Calculated properties

Q: What does CCSD(T)//ωB97X-D3(BJ) give for the gas-phase dissociation MoO2(NEtMe) → MoO(NEtMe) + O (remark: not checked against measurements; some of this molecule's thresholds have a large triples correction)?
A: The bond dissociation energy at 0 K is 6.75 eV.

Q: What does B2GP-PLYP-D3(BJ)//ωB97X-D3(BJ) give for the gas-phase dissociation CrO2(OEt)2 → CrO(OEt)2 + O (remark: not checked against measurements; the double hybrid and the other functionals disagree; spin-contaminated)?
A: The bond dissociation energy at 0 K is 6.47 eV.

Q: What does ωB97M-V//ωB97X-D3(BJ) give for the gas-phase dissociation YCl3(py) → YCl2(py) + Cl (py: pyridine) (remark: not checked against measurements)?
A: The bond dissociation energy at 0 K is 5.23 eV.

Q: What does ωB97M-V//ωB97X-D3(BJ) give for the gas-phase dissociation Co(CO)(NO)(PMe3) → Co(NO)(PMe3) + CO (remark: not checked against measurements; far from the other functionals; spin-contaminated)?
A: The bond dissociation energy at 0 K is 1.33 eV.

Q: What does PBE0-D3(BJ)//ωB97X-D3(BJ) give for the gas-phase dissociation TaCl4(hfac) → TaCl3(hfac) + Cl (hfac: hexafluoroacetylacetonato) (remark: not checked against measurements)?
A: The bond dissociation energy at 0 K is 3.18 eV.

Task: estimate the B2GP-PLYP-D3(BJ)//ωB97X-D3(BJ) result for the gas-phase dissociation Y(iPr)Cl2 → Y(iPr)Cl + Cl (remark: not checked against measurements).
Answer: bond dissociation energy at 0 K 5.38 eV

Q: What does r²SCAN-D4//ωB97X-D3(BJ) give for the gas-phase dissociation CoCp(CO)(OH2) → CoCp(CO) + H2O (remark: not checked against measurements; a ground state's spin is unsure)?
A: The bond dissociation energy at 0 K is 0.30 eV.

Q: What does r²SCAN-D4//ωB97X-D3(BJ) give for the gas-phase dissociation BCl2(hmds) → BCl(hmds) + Cl (hmds: bis(trimethylsilyl)amido) (remark: not checked against measurements)?
A: The bond dissociation energy at 0 K is 4.79 eV.

Q: What does r²SCAN-D4//ωB97X-D3(BJ) give for vapor-phase Fe(OAc)₃ splitting into neutral Fe(OAc)₂ and OAc fragments (remark: not checked against measurements)?
A: The bond dissociation energy at 0 K is 3.16 eV.

Q: What does B2GP-PLYP-D3(BJ)//ωB97X-D3(BJ) give for the gas-phase dissociation AsMe2(OtBu) → AsMe(OtBu) + CH3 (remark: not checked against measurements)?
A: The bond dissociation energy at 0 K is 2.61 eV.

Task: estimate the CCSD(T)//ωB97X-D3(BJ) result for the gas-phase dissociation Ni(MeCp)F → NiF + MeCp (remark: not checked against measurements).
Answer: bond dissociation energy at 0 K 3.99 eV

Task: estimate the CCSD(T)//ωB97X-D3(BJ) result for the gas-phase dissociation SiCl3(OiPr) → SiCl3 + OiPr (remark: not checked against measurements).
Answer: bond dissociation energy at 0 K 5.24 eV

Q: What does r²SCAN-D4//ωB97X-D3(BJ) give for the gas-phase dissociation WCl5(thf) → WCl4(thf) + Cl (thf: tetrahydrofuran) (remark: not checked against measurements)?
A: The bond dissociation energy at 0 K is 3.03 eV.

Q: What does CCSD(T)//ωB97X-D3(BJ) give for the gas-phase dissociation VCl3(NHMe) → VCl2(NHMe) + Cl (remark: not checked against measurements; some of this molecule's thresholds have a large triples correction)?
A: The bond dissociation energy at 0 K is 3.61 eV.

Q: What does PBE0-D3(BJ)//ωB97X-D3(BJ) give for the gas-phase dissociation ScH(NEtMe)2 → Sc(NEtMe)2 + H (remark: not checked against measurements)?
A: The bond dissociation energy at 0 K is 3.02 eV.

Task: estimate the B2GP-PLYP-D3(BJ)//ωB97X-D3(BJ) result for the gas-phase dissociation SeMePh → SePh + CH3 (remark: not checked against measurements).
Answer: bond dissociation energy at 0 K 2.48 eV